compound; symmetry; functional; ΔH_f [eV per atom]
SrCu2GeSe4; Pmn21; r2SCAN+rVV10; -0.74